Simulation summary

slab model of the monoclinic Hf0.5Zr0.5O2 (-111) surface (P21/c, free-standing, 3 cation layers), 44 Å² in-plane cell with alternate Hf and Zr layers, 4 O replaced by 4 × 2 F at each of the two surfaces
functional: r2SCAN+rVV10
remark: not checked against measurements
avg. bond length (cation layer no. 1 from the higher-vacuum-level surface): 2.107 Å
avg. bond length (cation layer no. 2 from the higher-vacuum-level surface): 2.131 Å
avg. bond length (cation layer no. 3 from the higher-vacuum-level surface): 2.107 Å

unsupported (10-10) slab of corundum-type α-Ga2O3 (space group R-3c) containing 13 cation layers, indices based on a 5.0 × 5.0 × 13.4 Å unit cell, bare surfaces
functional: r2SCAN+rVV10
remark: not checked against measurements
average bond distance in metal layer 1 counting inward from the surface (mean of top and bottom): 1.862 Å
average bond distance in metal layer 2 counting inward from the surface (mean of top and bottom): 1.993 Å
average bond distance in metal layer 3 counting inward from the surface (mean of top and bottom): 1.972 Å
average bond distance in metal layer 4 counting inward from the surface (mean of top and bottom): 1.985 Å
average bond distance in metal layer 5 counting inward from the surface (mean of top and bottom): 1.982 Å
average bond distance in metal layer 6 counting inward from the surface (mean of top and bottom): 1.985 Å

free-standing rutile (P42/mnm) SnO2(100) slab with 6 cation layers, 2×1 supercell, on each face 1 × (3 O → 2 N) per 30 Å²
functional: r2SCAN+rVV10
remark: not checked against measurements
average bond distance in metal layer 1 counting inward from the surface (mean of top and bottom): 2.007 Å
average bond distance in metal layer 2 counting inward from the surface (mean of top and bottom): 2.071 Å
average bond distance in metal layer 3 counting inward from the surface (mean of top and bottom): 2.063 Å